Simulation summary

DFT (PBEsol) predicts that Al1 Bi1 N3 Sc1 (P3m1) has a V/N of 11.9 Å³ per atom.
HSE06@PBE predicts that a two-dimensional structure of As2 Te3 has a calculated energy band gap of 0.91 eV.